Calculated properties

The reaction O-H* + HfCpCl3 → O-Hf(C5H5)Cl2* + HCl (HfCpCl3 = trichloro(cyclopentadienyl)hafnium) at a full inhibitor layer of acetic acid (bound by AcOH + OH* → C2H3O2* + H2O; 3.4 per nm²), less one molecule per cell, on OH-terminated amorphous SiO2 (4.1 OH nm⁻²) (1.45 nm² surface unit cell, gas-phase pressure of 10 Pa) was studied in transition-state theory on r2SCAN+rVV10 (remark: not checked against measurements; one patch of a glass that a learned potential made; the slab has a lower form; with estimated vibrations), where its log10 of the rate constant of desorption of the gaseous product in s⁻¹ (250 °C) equals 11.9 and its log10 of the reaction probability per collision (250 °C) equals -2.6.
An O atom (bonded to 1 In, 1 Ga and 2 Zn; 2.93 Å from the defect) at interstitial H (charge -1; as H on metal; nearest metals Ga at 1.7 Å, Zn at 1.8 Å, Ga at 2.9 Å, Zn at 2.9 Å and Ga at 3.2 Å) in amorphous InGaZnO4 was studied in DFT-r2SCAN (remark: not checked against measurements; a learned potential made the glass; usually not the lowest form at this charge; without the cell's charged background, about 0.2 eV higher per unit of positive charge; with the core hole its sign may differ), where its initial-state O 1s binding-energy shift (relative to its element's mean in the defect-free film) equals 0.15 eV and its initial-state O 1s binding-energy shift (relative to the same atom without the defect) equals -0.07 eV.